First-principles data

Calculations on Cs2(H3PO4)(SeO4) (P2_1/c) with HSE yield a calculated direct gap Eg^dir of 6.51 eV and a calculated Eg (with SOC) of 6.50 eV.